Calculated properties

ScV2Ga4 (I4/mmm) by r2SCAN => highest mode slope 5.0 cm-1/GPa, highest mode Gruneisen parameter 1.81, least Gruneisen parameter of modes from 50 cm-1 1.1, bulk modulus 108 GPa
AgCdInS3 (Cm) by r2SCAN+rVV10 => highest mode slope 6.2 cm-1/GPa, highest mode Gruneisen parameter 1.13, least Gruneisen parameter of modes from 50 cm-1 -1.9, bulk modulus 62 GPa